DFT results

[DFT-PBEsol] HfGeSi4N8 [I-4] (remark: doubtful: the cell and its end members may not have kept one structure): formation energy referenced to the I-42d phases of GeSi2N4 and HfSi2N4 = 69.86 meV/atom